We ran DFT-HSE06 on FeC2O4·2H2O [C2/c] and found that its computed E$_{gap}$ is 2.73 eV.
We ran DFT-HSE06 on Ca2(O2)Cl2 [C2/m] and found that its computed E$_{gap}$ is 5.05 eV.
When Ni2In-type MnPtGa is calculated with DFT-r2SCAN, the magnetisation μ₀M with spins free to rotate is 0.94 T and the energy gain of the most stable spin configuration, collinear or otherwise, over ferromagnetic alignment is 4 meV per magnetic atom.
In experiments on Co3Pt (phase not stated), the saturation magnetisation is 1.382 T. When Co$_{3}$Pt [Pm$\bar{3}$m] is calculated with DFT-r2SCAN, the maximum on-site magnetic moment is 2.12 Bohr magnetons, the magnetic polarization J is 1.52 T, the magnitude of the spin polarisation P at the Fermi energy is 67 % and the energy gain of the FM state over the most stable alternative spin configuration is 165 meV per magnetic atom.
We ran r²SCAN+rVV10 on In$_{8}$BiP$_{7}$ [F$\bar{4}$3m] and found that its average volume per atom is 26.8 A^3/atom.
We ran DFT-r2SCAN on the (11$\bar{2}$0) surface of rhombohedral barium titanate and found that its specific surface energy is 1.16 J/m2.
When Th5AsS4 [Immm] is calculated with the RPA on the bulk modulus (on r²SCAN's orbitals), the B$_{0}$ (RPA) is 127 GPa.
We ran DFT-r2SCAN on NiPd [R$\bar{3}$m] and found that its formation energy per atom is 0.03 eV atom⁻¹.
We ran DFT-r2SCAN on the (100) surface of Hf$_{2}$Co [I4/mcm] and found that its specific surface energy is 2.10 J/m2.
When Fe2MnSi [Fm-3m] is calculated with DFT-r2SCAN, the G is 138 GPa and the tensile modulus is 344 GPa.
When RuVTe3 [P21/m] is calculated with DFT-HSE06, the computed E$_{gap}$ is 0.00 eV.
When Ba$_{4}$FeTaO$_{8}$ [Cmmm] is calculated with r²SCAN+U, the bulk elastic modulus is 111 GPa.
When the (110) surface of CuAu-type In$_{0.5}$Ga$_{0.5}$As is calculated with r²SCAN+rVV10, the specific surface energy is 0.91 J/m2.
When Cu$_{2}$GeTeSe$_{2}$ [Imm2] is calculated with DFT-HSE06, the computed minimum direct band gap is 0.57 eV.
We ran r²SCAN+rVV10 on the (112) surface of PbTe$_{2}$ [I4/mcm] and found that its specific surface energy is 0.33 J/m2.
We ran DFT-r2SCAN on the (310) surface of Ba$_{3}$Mo$_{2}$O$_{8}$ [C2/c] and found that its specific surface energy is 0.56 J/m2.
When ordered Mg$_{0.5}$Hg$_{0.5}$SnP$_{2}$ [I$\bar{4}$] is calculated with DFT-HSE06, the computed minimum direct band gap is 1.32 eV, the crystal density is 4.85 g/cm3 and the energy relative to competing phases is 31 meV/atom.
We ran DFT-r2SCAN on Ti$_{3}$SbN [Pm$\bar{3}$m] and found that its G is 73 GPa and its tensile modulus is 190 GPa.
When Sc5Te3 [P63/mcm] is calculated with DFT-r2SCAN, the G is 30 GPa and the tensile modulus is 80 GPa.
We ran DFT-r2SCAN on RhPt$_{5}$ [P4/mmm] (no spin) and found that its crystal density is 19.85 g/cm3, its E$_{coh}$ is 5.65 eV atom⁻¹ and its DOS(E$_{F}$) is 1.785 per eV per atom.
We ran DFT-r2SCAN on Ni$_{8}$GeSi$_{2}$ [Immm] and found that its G is 85 GPa and its tensile modulus is 224 GPa.
We ran DFT-r2SCAN on La$_{3}$InO$_{6}$ [Cmc2$_{1}$] and found that its average volume per atom is 16.5 A^3/atom.
When Co$_{2}$CuGe$_{2}$ [Pmma] is calculated with DFT-r2SCAN, the formation energy per atom is -0.06 eV atom⁻¹.
We ran PBEsol+DMFT at 600 K with a fixed double counting on Ni$_{4}$Zn [I4/m] and found that its minimum of the magnetic-ion character at the VBM and at the CBM (DMFT, 0 if gapless or if the gap is set by a wide band) is 0.00 %.
We ran DFT-r2SCAN on HfTaP [Pnma] and found that its computed E$_{gap}$ is 0.00 eV.
We ran DFT-r2SCAN on the (111) surface of Dy$_{2}$Mo$_{2}$O$_{7}$ pyrochlore and found that its specific surface energy is 1.15 J/m2.
When GaSb (F-43m) is measured, the shear modulus is 35.4 GPa (zincblende, isotropic polycrystal average) and the Young's modulus is 76 GPa (sphalerite). We ran DFT-r2SCAN on gallium antimonide and found that its G is 35 GPa and its tensile modulus is 86 GPa.
We ran r²SCAN+DMFT at 600 K with a fixed double counting, paramagnetic on ZrMnSi$_{2}$ [Immm] and found that its DMFT bandgap E$_{g}$ in the PM phase is 0.0 eV, its max. local √⟨m_z²⟩ (DMFT) is 2.14 Bohr magnetons and its largest PM-state long-lived site magnetic moment along one axis calculated with DMFT is 1.00 Bohr magnetons.
We ran DFT-r2SCAN on FePd$_{4}$Pt$_{5}$ [Cmmm] and found that its magnetic moment per atom is 0.60 μ_B/atom.
We ran the RPA on formation and cohesion (on r²SCAN's orbitals) on Ru$_{4}$Pt$_{3}$ [R$\bar{3}$m] and found that its formation energy E$_{f}$ at the RPA level is 0.03 eV atom⁻¹ and its RPA cohesive energy is 6.12 eV atom⁻¹.
We ran r²SCAN+rVV10 on Sn$_{5}$Te$_{6}$ [R$\bar{3}$m] and found that its magnetic moment per atom is 0.00 μ_B/atom.
When diiron silicide [P$\bar{3}$m1] is calculated with r²SCAN+DMFT at 600 K with a fixed double counting, the minimum of the magnetic-ion character at the VBM and at the CBM (DMFT, 0 if gapless or if the gap is set by a wide band) is 0.00 %.